DFT results

Q: What does r²SCAN+rVV10 give for SeTeZr (P3m1)?
A: The average DOS within approximately ±0.2 eV of the Fermi level is 0.094 states/eV per atom.

Q: What does DFT (PBE) give for HfN5Nb2TaZr (Imm2)?
A: The average DOS within approximately ±0.4 eV of the Fermi level is 0.386 states/eV per atom.

Task: estimate the HSE06@PBE result for the (001) surface of α-cristobalite GeO2 (P41212) (9.0 Å film).
Answer: E_vac − E_CBM 5.32 eV

Task: estimate the DFT-LDA result for a two-dimensional crystal of β-CdH2O2 (4-layer-thick film).
Answer: E_vac − E_CBM 2.72 eV